DFT results

CdPbAs2 in P-4m2, on the lattice of CdSnAs2
functional: DFT (LDA)
mean density of states in a window of roughly ±0.2 eV centred on E$_{F}$: 0.124 states/eV per atom

MnPb4 in Im-3m
functional: PBEsol+SOC
mean density of states in a window of roughly ±0.2 eV centred on E$_{F}$: 0.494 states/eV per atom
max. atomic spin moment m$_{s}$: 3.510 μ_B
maximum absolute site-resolved orbital moment m$_{orb}$: 0.126 μ_B

HfCuGe in #129
functional: BLYP
mean density of states in a window of roughly ±0.2 eV centred on E$_{F}$: 0.344 states/eV per atom

ZrNbAs in I4/mmm, on the lattice of ZrNbSb
functional: TM
mean density of states in a window of roughly ±0.2 eV centred on E$_{F}$: 0.581 states/eV per atom

La$_{2}$RuCu$_{3}$ in #166
functional: SCAN+rVV10
mean density of states in a window of roughly ±0.2 eV centred on E$_{F}$: 0.575 states/eV per atom

ScZrRhCu in #216, (001) in-plane biaxial strain of +1.5%
functional: LDA+SOC
mean density of states in a window of roughly ±0.2 eV centred on E$_{F}$: 0.786 states/eV per atom
Fermi-surface average of v$_{F}$: 3.702 10⁵ m/s

beta-Sn in I41/amd, -2% biaxial strain in the (110) plane
functional: DFT-HSE06
mean density of states in a window of roughly ±0.2 eV centred on E$_{F}$: 0.412 states/eV per atom
Fermi-surface average of v$_{F}$: 14.45 10⁵ m/s
ΔE vs. the undeformed cell: 7.115 meV atom⁻¹
half-trace of the in-plane stress tensor (compression negative): -2.221 GPa

ScRhAu$_{2}$ in #123, -1.5% uniaxial strain parallel to [110]
functional: mBEEF
mean density of states in a window of roughly ±0.2 eV centred on E$_{F}$: 0.122 states/eV per atom
ΔE vs. the undeformed cell: 1.809 meV atom⁻¹
uniaxial stress (+ tensile, − compressive): -2.687 GPa

Zr4W in I4/m
functional: DFT-HSE06
mean density of states in a window of roughly ±0.2 eV centred on E$_{F}$: 0.921 states/eV per atom

SrPbP in #129
functional: vdW-DF-cx
mean density of states in a window of roughly ±0.2 eV centred on E$_{F}$: 0.258 states/eV per atom

Sc2CSb in P63/mmc
functional: DFT-r2SCAN
mean density of states in a window of roughly ±0.2 eV centred on E$_{F}$: 0.289 states/eV per atom

LaYCdZn in #99
functional: DFT-HSE06
mean density of states in a window of roughly ±0.2 eV centred on E$_{F}$: 0.835 states/eV per atom
Fermi-surface average of v$_{F}$: 2.682 10⁵ m/s
polycrystalline shear modulus in the Voigt-Reuss-Hill approximation: 25.32 GPa
modulus of elasticity (Hill average): 65.15 GPa
C$_{11}$: 67.45 GPa
C$_{12}$: 40.68 GPa

LaFe$_{2}$Ge$_{2}$ in #139, +0.8% uniaxial strain parallel to [100]
functional: optB86b-vdW
mean density of states in a window of roughly ±0.2 eV centred on E$_{F}$: 0.757 states/eV per atom

RhSn$_{2}$ in #140
functional: HISS
mean density of states in a window of roughly ±0.2 eV centred on E$_{F}$: 0.272 states/eV per atom

FeIr$_{2}$Mg$_{3}$ in #123
functional: MS2
remark: not the ground state
mean density of states in a window of roughly ±0.2 eV centred on E$_{F}$: 0.336 states/eV per atom
degree of spin polarisation around E$_{F}$: -13.62 %
max. atomic spin moment m$_{s}$: 2.825 μ_B

Sn3C5 in P-43m
functional: DFT (LDA)
mean density of states in a window of roughly ±0.2 eV centred on E$_{F}$: 0.140 states/eV per atom